DFT results

Q: What does PBEsol give for diffusion of the interstitial F along the coincidence interface of C54 TiSi2(001) with Si-terminated 3C-SiC(111) (matched at 3:7 surface cells, rotated by 10.7°, SiC strained by 1.6% and 1%, with a the shortest axis and c the longest) (remark: the same calculation in r2SCAN missed its lab check; an idealized interface; some host atoms leave their sites in the lowest form)?
A: The defect segregation energy with respect to bulk TiSi₂ (negative = bound) is -1.82 eV.